First-principles data

reaction HCl* → Cl* + H* on Si-terminated IrSi(011) (axes b < a < c) precovered with 5.1 OH per nm², A = 1.57 nm²
functional: r2SCAN+rVV10//rev-vdW-DF2
remark: the same calculation in rev-vdW-DF2 missed its lab check on clean surfaces' barriers
activation barrier from the adsorbed reactant: 0.15 eV
reverse activation barrier from the separately adsorbed products: 1.03 eV
energy of the transition state less that on the clean surface, both relative to the gas: -0.04 eV

theta-Al2O3, aluminum vacancy adjacent to gallium incorporated on the aluminum sublattice (V(Al)–Ga(Al)), charge -2, spin 1/2, on the Al site with 4 O at a mean 1.77 Å and the Al site with 4 O at a mean 1.77 Å, about C1 symmetry, nucleus: Al with 6 O at 1.84 to 2.05 Å, 1.89 Å from the atom with the most spin
functional: DD-PBE0 on HSE06 geometries
remark: the isotropic part lacks core polarization
isotropic ²⁷Al hyperfine coupling a: -25.1 MHz
axial ²⁷Al hyperfine coupling b (A∥ = a + 2b): 1.19 MHz

otherwise clean (110)-oriented GaSb surface, reaction AsH2C(CH3)3(g) + Cl* → AsHC(CH3)3* + HCl(g) (exchange with a surface group; the molecule's H atom bonds to the surface group's Cl atom, and the rest of the molecule stays on the surface) at a surface Ga atom, H on an adjacent Sb, 1.58 nm² surface cell
functional: HSE06-D3(BJ)//r2SCAN+rVV10
remark: not checked against measurements
adsorption energy before reaction (negative if bound): -1.48 eV
reaction energy (from the separated reactants to the separated products): 0.24 eV
reaction energy (from the separated reactants to the adsorbed products, before desorption): -0.34 eV
desorption energy of the gaseous product: 0.58 eV

interstitial oxygen near the HfO2/Ge(001) heterointerface, 0.5 Å into the Ge from interface 1, the upper (001) face of Ge against HfO2, bonded to 2 Ge at charge +2, bonded to 1 Ge + 1 Hf at charge -2
functional: HISS
remark: one site in one model; includes a wider rearrangement of the stack; not converged with the cell's size; the same calculation in HSE06 missed its lab check
effective correlation energy U (charge +1): -0.81 eV